{"formula": "D022 Al3V", "case": "gold dopant on a vanadium site, 20% Au doping", "xc": "PBEsol+DMFT", "maximum long-time d-shell magnetic moment in the paramagnetic phase [Bohr magnetons]": 0.280, "max. d-shell μ_inst [Bohr magnetons]": 1.931}
{"formula": "Ti2CuAl2", "sg": "Fmm2", "xc": "PBEsol", "DOS near EF (about ±0.4 eV) [states/eV per atom]": 0.710}
{"formula": "Ti4TaV3Si8", "sg": "Pmm2", "case": "neutral V-on-Ti antisite (site 4 of 4), 32-atom cell", "xc": "r²SCAN+SOC", "DOS near EF (about ±0.4 eV) [states/eV per atom]": 0.582}
{"formula": "CsMo3Te3", "sg": "P63/m", "case": "(0001) surface, 11.4 Å film", "xc": "SevenNet-l3i5+D3(BJ) (machine-learned potential)", "E_surf [J/m^2]": 0.8}
{"formula": "rhombohedral CoMn3V2Si2", "sg": "R3m", "xc": "PET-OMat-S (machine-learned potential)", "G_VRH [GPa]": 131.7, "polycrystalline Young's modulus (Hill) [GPa]": 331.3, "elastic constant C11 [GPa]": 406.9, "elastic constant C12 [GPa]": 140.8, "elastic constant C13 [GPa]": 137.0, "elastic constant C33 [GPa]": 410.1}
{"formula": "NaTlO2", "sg": "I41/amd", "case": "(101) surface, 12.8 Å film", "xc": "LDA", "calculated smallest direct gap [eV]": 1.169}
{"formula": "monoclinic ZnCdMgSe3", "sg": "Cm", "case": "neutral zinc-site vacancy, 36-atom host supercell", "xc": "AM05", "remark": "doubtful: the moment doesn't fit the electron count, so bands are partly filled on this k-mesh", "total spin moment ms of the cell [Bohr magnetons]": 1.645, "maximum local spin moment [Bohr magnetons]": 0.177}
{"formula": "tetragonal Cu2PtFe", "sg": "I-4m2", "xc": "vdW-DF-C09", "DOS near EF (about ±0.4 eV) [states/eV per atom]": 0.713, "spin polarisation in the vicinity of the Fermi level [%]": -58.79, "maximum local spin moment [Bohr magnetons]": 3.005}
{"formula": "delafossite AlAgO2", "sg": "R-3m", "case": "mercury dopant on a silver site, 1 out of 7", "xc": "PBEsol", "substitutional energy [eV]": 0.8}
{"formula": "monoclinic Sn2ZnCdRb4", "sg": "C2/m", "xc": "r²SCAN+rVV10", "calculated max. energy gap near EF [eV]": 0.453, "calculated ε(lowest unoccupied) − ε(highest occupied) [eV]": 0.453}
{"formula": "tetragonal CdSrRb2As2", "sg": "P-4m2", "case": "neutral cadmium-on-strontium antisite defect, relative to the pure elements, supercell of 24 atoms", "xc": "LDA", "remark": "doubtful: it includes the strain energy of another functional's geometry", "defect formation energy [eV]": 1.8}
{"formula": "rhombohedral Cd2Mg2S3Te", "sg": "R3m", "case": "iodine dopant on a tellurium site, 1 out of 4", "xc": "HSE06", "calculated max. energy gap near EF [eV]": 1.843, "calculated ε(lowest unoccupied) − ε(highest occupied) [eV]": 0.000}
{"formula": "PtNiSb4", "sg": "P2/m", "case": "(110) surface, 6.3 Å film", "xc": "WC", "remark": "doubtful: it includes the strain energy of another functional's geometry", "E_surf [J/m^2]": 0.8}
{"formula": "B4PAs2Sb", "sg": "R3m", "case": "(11-20) surface, 3.4 Å film", "xc": "PBEsol", "E_surf [J/m^2]": 1.1}
{"formula": "Hf3MnN", "sg": "Cmcm", "xc": "r2SCAN", "DOS near EF (about ±0.4 eV) [states/eV per atom]": 0.793}
{"formula": "tetragonal Al6CuTa", "sg": "P4/mmm", "case": "neutral copper-site vacancy, relative to the pure elements, supercell of 32 atoms", "xc": "HSE06", "remark": "doubtful: it includes the strain energy of another functional's geometry", "defect formation energy [eV]": 1.0}